When the etch step (*CH2)SiF(CH3)2 + H2O(g) → *CH3 + SiF(CH3)2(OH)(g) (H2O breaking the last Si-C back bond) on α-cristobalite SiO2(101) with 4.9 single silanols per nm² (1.63 nm² cell) is calculated with HSE06-D3(BJ)//r²SCAN+rVV10 with a CCSD(T) cluster correction (remark: r2SCAN+rVV10 missed its lab check on barriers), the activation barrier (from the adsorbed state) is 2.49 eV, the transition-state energy (relative to the separated reactants) is 1.86 eV and the reverse barrier (from the adsorbed products) is 3.07 eV.